First-principles data

- a shorted capacitor of monoclinic (P21/c) HfO2 (001) between Ta-ended TaN(111) electrodes, 8 cation planes thick, clamped to the polar phase's lattice, twofold axis a along the polar phase's long axis, rock-salt TaN strained to fit the film, abrupt single-domain model: spin-polarized r2SCAN+rVV10 on geometries relaxed without spin (remark: not checked against measurements; an electrode reconstructed in the reference capacitor) energy difference ΔE with respect to the equivalent polar-film capacitor 3 meV per formula unit
- a shorted capacitor of monoclinic (P21/c) HfO2 (001) between O-ended IrO2(100) electrodes, 8 cation planes thick, clamped to the polar phase's lattice, twofold axis a along the polar phase's long axis, rutile IrO2 strained to fit the film, abrupt single-domain model: RPBE on r2SCAN+rVV10 geometries (remark: not checked against measurements; the electrode is strained by up to 5.1%; an electrode reconstructed; the reference film became distorted at an interface) energy difference ΔE with respect to the equivalent polar-film capacitor -38 meV per formula unit, share of the energy relative to the polar capacitor due to the two interfaces and the electric field 0.38 J/m²
- a shorted capacitor of monoclinic (P21/c) HfO2 (001) between RuAl(110) electrodes, 8 cation planes thick, clamped to the polar phase's lattice, twofold axis a along the polar phase's long axis, CsCl-type RuAl strained to fit the film, abrupt single-domain model: PBEsol with a finer k-mesh on r2SCAN+rVV10 geometries (remark: not checked against measurements) energy difference ΔE with respect to the equivalent polar-film capacitor -49 meV per formula unit